Calculated properties

crystal	system	theory	remark	result
unsupported (111) nanosheet comprising 8 cationic layers of orthorhombic Pca21-Hf0.5Zr0.5O2	Ps along c, interleaved Hf and Zr atomic layers, H⁺(ads) on the negative surface and OH⁻(ads) on the positive, 1 each per 45 Å² cell	r2SCAN+rVV10	not checked against measurements	mean bond distance from O to its 2 nearest-neighbor cations at the surface the polarization points away from 2.00 angstrom; mean QTAIM charge of O coordinated by 2 cations at the negative-polarization surface -1.27 e; mean bond distance from O to its 3 nearest-neighbor cations at the surface the polarization points away from 2.15 angstrom; mean QTAIM charge of O coordinated by 3 cations at the negative-polarization surface -1.34 e; mean bond distance from O to its 4 nearest-neighbor cations at the surface the polarization points away from 2.18 angstrom; mean QTAIM charge of O coordinated by 4 cations at the negative-polarization surface -1.33 e
a free-standing (110) film of 3 cation layers cut from monoclinic (P21/c) ZrO2	bare	r2SCAN+rVV10	not checked against measurements	average M–O_2c bond length at the higher-vacuum-level surface 2.01 angstrom; mean atoms-in-molecules (AIM) charge per O atom bonded to 2 cations at the face whose vacuum level lies higher -1.24 e; average M–O_3c bond length at the higher-vacuum-level surface 2.15 angstrom; mean atoms-in-molecules (AIM) charge per O atom bonded to 3 cations at the face whose vacuum level lies higher -1.32 e
unsupported (001) nanosheet comprising 12 cationic layers of orthorhombic Pca21-HfO2	c as polar axis, positive polar surface functionalized with OH⁻ and negative one with H⁺, areal density 1 per 26 Å² each	r2SCAN+rVV10	not checked against measurements	mean bond distance from O to its 2 nearest-neighbor cations at the surface the polarization points away from 2.00 angstrom; mean QTAIM charge of O coordinated by 2 cations at the negative-polarization surface -1.25 e; mean bond distance from O to its 3 nearest-neighbor cations at the surface the polarization points away from 2.16 angstrom; mean QTAIM charge of O coordinated by 3 cations at the negative-polarization surface -1.35 e; average M–OH distance for OH bridging 2 metal centers on the P− side 2.16 angstrom; ⟨q_Bader⟩ for OH coordinated by 2 cations on the negative polar face -0.67 e